DFT results

crystal; case; method; remark; segregation energy to the 3rd atomic layer from the 9th, between the dimer rows (negative = energetically favored) [eV]; segregation energy to the 4th atomic layer from the 9th, between the dimer rows (negative = energetically favored) [eV]; energy change on moving the atom from the ninth to the fourth layer, beneath a dimer row [eV]; energy of the atom in the sixth layer relative to the ninth layer [eV]; 9th-layer-to-top-layer segregation energy with that site's H lost as gas-phase ½ H2, negative meaning favourable [eV]
H/Si(001)-(2×1) with ε∥ = −1.5%; neutral S atom on Si's site, 2.29 nm² cell; rev-vdW-DF2//r²SCAN+rVV10; r2SCAN+rVV10 missed its lab check; 0.17; 0.05; 0.06; 0.00; -1.10